DFT results

SCAN predicts that shandite Rh3Sn2S2 has a density of states within about 0.4 eV of the Fermi level of 0.455 states/eV per atom.

r2SCAN meta-GGA predicts that Au1 Co2 Ni1 Sn4 (P2/m, no. 10) has a density of states within about 0.4 eV of the Fermi level of 0.488 states/eV per atom.

DFT (PBEsol) predicts that Ag3 In1 O2 (R-3m, no. 166) has a density of states within about 0.4 eV of the Fermi level of 0.148 states/eV per atom, a shear modulus (Hill average) of 3.81 GPa, a Young's modulus (Hill average) of 11.18 GPa, an elastic constant C11 of 60.62 GPa, an elastic constant C12 of 43.85 GPa and an elastic constant C13 of 58.66 GPa.

r2SCAN meta-GGA predicts that PbSiGe2 (Pmn21) has a density of states within about 0.4 eV of the Fermi level of 0.084 states/eV per atom.

PBE+D3(BJ) gives GaAl5N4As2 (P3m1) a density of states within about 0.4 eV of the Fermi level of 0.128 states/eV per atom.

DFT-LDA gives a C_B center in B2 Co3 Gd1 (P6/mmm, no. 191) (1 in 12) a density of states within about 0.4 eV of the Fermi level of 0.521 states/eV per atom, a spin polarisation near the Fermi level of 3.69 %, a net spin moment of the cell of 41.65 μB and a largest spin moment on one atom of 6.875 μB.

RPBE gives a Si_Sb center in Ni3 Sb2 Sn2 (C2/m, no. 12) (under -1% of biaxial strain in the (001) plane (on the ordered crystal's own axes), 25% Si) a density of states within about 0.4 eV of the Fermi level of 0.412 states/eV per atom.

r2SCAN meta-GGA gives F substituting for N (site 1 of 3) in Zr6CN3 (R3) (1 in 9) a density of states within about 0.4 eV of the Fermi level of 0.492 states/eV per atom.